When Cu$_{2}$FeNi$_{9}$ (P4/mmm, No. 123) is calculated with DFT (r2SCAN), the distance between the nearest iron and nickel atoms is 2.47 Å, the distance between the nearest nickel and copper atoms is 2.47 Å and the shortest Ni–Ni bond length is 2.47 Å.

We ran DFT (r2SCAN) on B$_{2}$CrW$_{2}$ (P4/mbm, No. 127) and found that its formation energy per atom is -0.37 eV atom⁻¹.